Calculated properties

In3AlZn2Ta6 (I4mm, tetragonal) | r2SCAN+D3(BJ)+SOC | density of states within about 0.4 eV of the Fermi level 0.362 states/eV per atom
Ti4GaGeN2 (P-6m2) | r²SCAN | formation energy -1.32 eV/atom
VTaCaO6 (Cm, monoclinic) | HSE06 | calculated band gap 4.02 eV
GaZr2N (R-3m, rhombohedral) | SevenNet-0 (machine-learned potential) | shear modulus (Hill average) 44.29 GPa | Young's modulus (Hill average) 119.9 GPa | elastic constant C11 196.5 GPa | elastic constant C12 90.41 GPa | elastic constant C13 119.0 GPa | elastic constant C33 182.0 GPa